DFT results

Within r2SCAN meta-GGA, a (11-20) slab of Ti4C2PSe (P-6m2) (8.0 Å thick film) is found to have a surface energy σ of 2.12 J/m2. Within HSE06 hybrid DFT, a (110) slab of Ra2Si (Fm-3m) (11.4 Å thick film) (remark: doubtful: it includes the strain energy of another functional's geometry) is found to have a surface energy σ of 0.42 J/m2. Within vdW-DF-C09, a (100) slab of Rh3Pt (I4/mmm) (7.6 Å thick film) (remark: doubtful: it includes the strain energy of another functional's geometry) is found to have a surface energy σ of 3.00 J/m2. Within r2SCAN meta-GGA, a (110) slab of Ni4Si (I4/m) (3.8 Å thick film) is found to have a surface energy σ of 2.70 J/m2. Within r2SCAN+SOC, a (001) slab of HfTaC2 (P4/nmm) (9.0 Å thick film) (remark: doubtful: it includes the strain energy of another functional's geometry) is found to have a surface energy σ of 1.81 J/m2. A (110) slab of Ca2MgAu (P4/mmm) (5.1 Å thick film) was studied in SG4 (remark: doubtful: it includes the strain energy of another functional's geometry), where its surface energy σ equals 0.63 J/m2. Within HSE06 hybrid DFT, a (110) slab of TaNi4Al5 (P4/mmm) (8.0 Å thick film) (remark: doubtful: it includes the strain energy of another functional's geometry) is found to have a surface energy σ of 1.91 J/m2. A (10-10) slab of Mg6La2Ge3 (P-62m) (14.2 Å thick film) was studied in GGA-PBEsol, where its surface energy σ equals 1.01 J/m2. Within r2SCAN+D3(BJ), a (100) slab of ZrIn2Al (I4/mmm) (10.3 Å thick film) is found to have a surface energy σ of 1.62 J/m2. A (0001) slab of Pd3AuSn2Sb6 (R-3) (7.5 Å thick film) was studied in r2SCAN+SOC (remark: doubtful: it includes the strain energy of another functional's geometry), where its surface energy σ equals 0.90 J/m2. Within GGA-PBEsol, the (100) surface of Sc3SnO (P4/mbm) (9.2 Å film) is found to have a surface energy σ of 1.38 J/m2. Within rev-vdW-DF2, a (100) slab of Pb2CdS3 (Imm2) (4.2 Å thick film) (remark: doubtful: it includes the strain energy of another functional's geometry) is found to have a surface energy σ of 0.36 J/m2. The (110) surface of AgCu3 (P4/mmm) (9.5 Å film) was studied in GGA-PBEsol, where its surface energy σ equals 1.45 J/m2. The (11-20) surface of ThCu2P2 (P-3m1) (7.9 Å film) was studied in HSE06 hybrid DFT, where its surface energy σ equals 1.09 J/m2. A (11-20) slab of Ti4C3O (R-3m) (6.1 Å thick film) was studied in MS0 (remark: doubtful: it includes the strain energy of another functional's geometry), where its surface energy σ equals 3.26 J/m2. A (001) slab of CaLaCuTe3 (P21/m) (9.6 Å thick film) was studied in vdW-DF (remark: doubtful: it includes the strain energy of another functional's geometry), where its surface energy σ equals 0.33 J/m2. A (10-11) slab of Y2Se3 (diyttrium triselenide) (R-3c) (8.8 Å thick film) was studied in r2SCAN+rVV10 (remark: doubtful: it includes the strain energy of another functional's geometry), where its surface energy σ equals 0.42 J/m2. Within GGA-PBEsol, a (100) slab of Pt8Al (I4/mmm) (16.5 Å thick film) is found to have a surface energy σ of 2.44 J/m2. The (110) surface of CrCo2Ge (Fm-3m) (8.0 Å film) was studied in r2SCAN meta-GGA (remark: doubtful: it includes the strain energy of another functional's geometry), where its surface energy σ equals 2.32 J/m2. Within HSE06 hybrid DFT, a (001) slab of Zr2Pd2Au (Cmcm) (9.7 Å thick film) (remark: doubtful: it includes the strain energy of another functional's geometry) is found to have a surface energy σ of 1.53 J/m2. Within HSE06 hybrid DFT, a (0001) slab of Mg2In7 (P-31m) (14.4 Å thick film) (remark: doubtful: it includes the strain energy of another functional's geometry) is found to have a surface energy σ of 0.44 J/m2. Within r2SCAN meta-GGA, a (010) slab of Cd3SeTe2 (Cc) (6.7 Å thick film) is found to have a surface energy σ of 0.33 J/m2. Within HSE06 hybrid DFT, a (100) slab of Nb2Fe (I4/mmm) (6.2 Å thick film) (remark: doubtful: it includes the strain energy of another functional's geometry) is found to have a surface energy σ of 2.39 J/m2. Within r2SCAN meta-GGA, a (110) slab of Ti4Ga5Sn (P4/m) (4.5 Å thick film) is found to have a surface energy σ of 1.98 J/m2. Within WC, a (101) slab of Ag2Cu (P4/nmm) (8.2 Å thick film) (remark: doubtful: it includes the strain energy of another functional's geometry) is found to have a surface energy σ of 1.24 J/m2. Within PET-OMat-S (machine-learned potential), the (0001) surface of Ni2ZnAl2 (P-3m1) (14.6 Å film) is found to have a surface energy σ of 1.59 J/m2. Within DFT-LDA, a (110) slab of Nb4N5 (I4/m) (4.8 Å thick film) (remark: doubtful: it includes the strain energy of another functional's geometry) is found to have a surface energy σ of 2.71 J/m2. Within PET-OMat-S (machine-learned potential), a (101) slab of Sc5Au4In (P4/mmm) (9.9 Å thick film) is found to have a surface energy σ of 1.23 J/m2. A (001) slab of HfGe (Fm-3m) (16.1 Å thick film) was studied in GGA-PBEsol, where its surface energy σ equals 1.05 J/m2. Within r2SCAN meta-GGA, a (010) slab of CaYCu2Ga4 (Amm2) (10.6 Å thick film) is found to have a surface energy σ of 1.28 J/m2. Within r2SCAN meta-GGA, a (10-10) slab of Sc6MnAs2 (P-62m) (12.5 Å thick film) is found to have a surface energy σ of 1.10 J/m2. A (101) slab of Ta3WMn2 (P4/mmm) (11.7 Å thick film) was studied in HSE06 hybrid DFT (remark: doubtful: it includes the strain energy of another functional's geometry), where its surface energy σ equals 2.36 J/m2.